First-principles data

compound & symmetry & theory & result \\
\hline
YRe4Si2 & P42/mnm & r2SCAN & resistivity–mean free path product along the worst axis 21.2 ×10⁻¹⁶ Ω m² \\
monoclinic V5NbC3 & No. 12 & r2SCAN & resistivity–mean free path product along the worst axis 14.0 ×10⁻¹⁶ Ω m² \\
hexagonal Al3IrSc2 & No. 194 & r2SCAN & resistivity–mean free path product along the worst axis 60.6 ×10⁻¹⁶ Ω m²; transport spin polarisation 3 % \\
tetragonal Pd3Ca4Sb8 & No. 115 & r²SCAN+rVV10 & resistivity–mean free path product along the worst axis 89.3 ×10⁻¹⁶ Ω m² \\